Calculated properties

At the HISS level, Zr$_2$TaNbNi$_4$Ge$_8$ [I4mm] (remark: doubtful: it includes the strain energy of another functional's geometry) shows a ΔH$_{mix}$ relative to ZrNbNi$_2$Ge$_4$ (P4mm) and ZrTaNi$_2$Ge$_4$ (P4mm) of 29.08 meV per atom.